Calculated properties

| Compound | Symmetry | Method | Lightness (L*) | Colour parameter a* | CIELAB yellow-blue coordinate b* | CIE 1976 a,b chroma |
|---|---|---|---|---|---|---|
| IrTa$_2$Hf$_2$ | #139 | r2SCAN meta-GGA | 77 | 2 | 1 | 2 |
| BiCaBa$_2$O$_6$ | #225 | r2SCAN meta-GGA | 34 | -2 | -8 | 8 |
| Ir$_3$RhCa$_2$P$_4$ | #115 | r2SCAN meta-GGA | 76 | 1 | 11 | 12 |
| barium titanium selenide (BaTiSe$_3$) | #36 | r²SCAN+rVV10 | 64 | 4 | 3 | 5 |
| Ga$_4$Au$_9$Ag$_2$ | #164 | r2SCAN meta-GGA | 89 | 1 | 8 | 8 |
| AlPd$_3$Li$_2$ | #164 | r2SCAN meta-GGA | 84 | 0.00 | 5 | 5 |
| Sr3Sn4 | Immm | r2SCAN meta-GGA | 71 | -2 | -6 | 7 |
| BaNi4As3 | P4/mmm | r2SCAN meta-GGA | 76 | 1 | 18 | 18 |